DFT results

Calculations on tetragonal Nb5Si3 in I4/mcm, No. 140 ((001) plane strained biaxially by +2%) with CHGNet 0.3.0 (machine-learned potential) yield an energy relative to the unstrained cell of 5.287 meV/atom and a mean in-plane stress, positive in tension of 2.667 GPa.
Calculations on monoclinic NiPdPt2Si4 in Pm, No. 6 ((001) plane strained biaxially by +2%) with PET-OMat-S (machine-learned potential) yield a volume of 14.8 Å³ per atom.
Calculations on hexagonal HgGeN2 in P-6m2, No. 187 with PBE+D3(BJ) (remark: doubtful) yield a density of states at the Fermi level of 0.444 states/eV per atom and a mean Fermi velocity of 3.062 10⁵ m/s.
With r2SCAN+D3(BJ), we obtain for a sheet of SiP (on the lattice of GeP) an electron affinity of 4.05 eV.
With DFT (LDA), we obtain for B2 AuCd in Pm-3m a theoretical band gap of 0.00 eV.
Calculations on trigonal MoWSe2Te2 in P3m1, No. 156 with vdW-DF-cx (remark: doubtful: it includes the strain energy of another functional's geometry) yield a formation energy of -0.31 eV per atom.
Calculations on InGa2N3 in Cm with DFT-PBEsol yield a lattice constant a of 12.19 Å, a lattice constant b of 3.291 Å, a lattice constant c of 7.868 Å, a density of 6.467 g/cm³, a mean distance to the nearest neighbour of 1.974 Å and a β of the conventional cell of 105.4 °.
Calculations on trigonal W3NbS7Se in P3m1, No. 156 (+1% [1-100] uniaxial strain) with GFN1-xTB (tight binding) yield a volume of 17.2 Å³ per atom.
With WC+SOC, we obtain for a sheet of YTeI (on the lattice of BiTeI) an electron effective mass of 0.64 electron masses.
Calculations on SnGeSe2 in Pmc21 (-1% uniaxial strain along [100]) with HSE06@PBE yield a theoretical smallest direct gap of 1.275 eV.
Calculations on monoclinic V3NbSi3Ge in Pm, No. 6 with PET-OMat-S (machine-learned potential) yield a shear modulus (Hill average) of 63.69 GPa and a Young's modulus (Hill average) of 168.5 GPa.
With DFT-PBE, we obtain for orthorhombic MnMgSSe in Pmm2, No. 25 (keeping the MgZnSSe lattice) a largest spin moment on one atom of 4.107 μB.
Calculations on trigonal CdY2Se4 in P3m1, No. 156 (at 0.5 GPa) with DFT-PBE yield a theoretical smallest direct gap of 0.588 eV.
With r2SCAN+rVV10, we obtain for trigonal Re2SSeTe2 in P3m1, No. 156 a density of 9.365 g/cm³, a mean distance to the nearest neighbour of 2.538 Å, a lattice constant a of 3.341 Å, a lattice constant c of 13.55 Å and a mean distance from the Re site to its 6 nearest neighbours of 2.591 Å.
With PW91, we obtain for orthorhombic AlGa4P4As in Imm2, No. 44 a theoretical smallest direct gap of 1.520 eV.
Calculations on tetragonal Pb2Zn2Ca in P4/nmm, No. 129 (keeping the CaZn2Ge2 lattice) with AM05 yield a density of states within about 0.2 eV of the Fermi level of 0.193 states/eV per atom.